DFT results

With PBEsol, we obtain for GB diffusion of Ni in the Σ5 (210)[001] symmetric tilt GB of fcc Cu (remark: the same calculation in r2SCAN missed its lab check; may depend on the cell's width) a migration barrier of the pair of substitutional Ni and a vacancy on Cu sites (along [001]) of 0.47 eV.